Calculated properties

Ru at the Σ5 (310)[001] symmetric tilt grain boundary in fcc Cu, substitutional (Cu replaced), solute loading 2.47 atoms per nm² / r2SCAN (remark: the functionals differ on the solute's moment) / m_Ru, magnetic moment of the Ru solute 1.22 μ_B